[GGA-PBEsol] monoclinic CaMgMo2O8 [P2]: energy of mixing ΔE_mix (reference states: MgMoO4 and CaMoO4, both in space group P2/c) = 28.46 meV atom⁻¹